Calculations on ordered In0.75Ga0.25As0.25P0.75 [R3m] with HISS yield a calculated band gap of 1.3 eV.
With DFT-HSE06, we obtain for LuZrPd2Sb2 [P-3m1] (on the lattice of LaZrPd2Sb2) a calculated band gap of 0.0 eV.
With DSH, we obtain for PdSeO4 [C2/c] a calculated band gap of 5.4 eV.
With mBJ, we obtain for ilmenite-type MgSiO3 a calculated band gap of 8.1 eV. Experiment gives MgSiO3 (enstatite, Pbca) a band gap of 8.8 eV (300 K, normal-incidence specular reflectance).
With DFT-HSE06, we obtain for Ba2SrCu3O6 [C2/m] (+0.8% biaxial strain in the (100) plane) a calculated band gap of 0.0 eV.
With vdW-DF2, we obtain for HfSSe [P3m1] (at 2 GPa) a calculated band gap of 0.5 eV.
With LDA+SOC, we obtain for KRhSe2 [P-3m1] a calculated band gap of 0.6 eV.
Calculations on TaSTe [F-43m] with HSE12 yield a calculated band gap of 0.0 eV.
With DFT-HSE06, we obtain for TaMo5Pt2 [P-4m2] a calculated band gap of 0.0 eV.
Calculations on SrNiAgZn2 [Cmcm] with DFT-HSE06 yield a calculated band gap of 0.0 eV.
With WC, we obtain for ordered Sn0.25Si0.75 [P-4m2] (at 2 GPa) (remark: doubtful: the gap is so narrow that the bands may be crossed or inverted) a calculated band gap of 0.1 eV.
Calculations on B2NP [P-4m2] (-1% uniaxial strain along [001]) with DFT-HSE06 yield a calculated band gap of 1.4 eV.
Calculations on Ca2SSe [P4/mmm] with SCAN0 yield a calculated band gap of 4.2 eV.
Calculations on ScGeSbTe4 [R3m] with DFT (LDA) yield a calculated band gap of 0.0 eV.
With DFT-HSE06, we obtain for ordered Mg0.5Cd0.5Te0.5S0.5 [Pm] (+3.6% shear strain between [001] and [010]) a calculated band gap of 1.9 eV.
With DFT-HSE06, we obtain for CuBiS2 [Pnma] (-2.4% uniaxial strain along [001], other dimensions held) a calculated band gap of 1.3 eV. As measured, unstrained CuBiS2 (Pnma) has a band gap of 1.65 eV (approximate value).
Calculations on InGa2P2As [I-4m2] (+1.2% biaxial strain in the (001) plane) with DFT-HSE06 yield a calculated band gap of 1.5 eV.
With DFT-r2SCAN, we obtain for Ga5AlAs2Sb4 [P3m1] (on the lattice of Ga5AlP2Sb4) (remark: doubtful: the gap is so narrow that the bands may be crossed or inverted) a calculated band gap of 0.0 eV.
Calculations on TeS2 [C2] (+2.25% shear strain between [001] and [010]) with HSE06+D3 yield a calculated band gap of 2.1 eV.
Calculations on GdNi4In [F-43m] with PBEsol+SOC yield a calculated band gap of 0.0 eV.
With DFT-PBEsol, we obtain for Au2CdSiSe2Te2 [C2] a calculated band gap of 0.6 eV.
With DFT-HSE06, we obtain for RhCu2Zn3 [P4/mmm] a calculated band gap of 0.0 eV.
Calculations on BiHBr2 [P63/mmc] (on the lattice of YHBr2) with DFT (LDA) yield a calculated band gap of 0.5 eV.
Calculations on Zr2PSe2 [C2/m] with HSE03+SOC yield a calculated band gap of 0.0 eV.